## Pt6RhW2 (C2/m)
r2SCAN results
color coordinate L*: 84
colour parameter a*: 1
color parameter b*: 1
CIELAB chroma: 1

## Zn6Ga5 (C2/m)
r2SCAN results
color coordinate L*: 94
colour parameter a*: 0.00
color parameter b*: -1
CIELAB chroma: 1

## ZnIr2Rh5 (I4/mmm)
r2SCAN results
color coordinate L*: 90
colour parameter a*: 0.00
color parameter b*: 4
CIELAB chroma: 4

## La3Rh2Pd2Ge4 (Immm)
r2SCAN results
color coordinate L*: 70
colour parameter a*: 2
color parameter b*: -1
CIELAB chroma: 2